First-principles data

DFT (LDA) run on orthorhombic Ag5InSn2 in No. 25, 2 GPa finished: density of states within about 0.2 eV of the Fermi level = 0.258 states/eV per atom
DFT-PBEsol run on Hf2VPtSi4 in Pm, +2% uniaxial strain along [100], other dimensions held finished: density of states within about 0.2 eV of the Fermi level = 0.482 states/eV per atom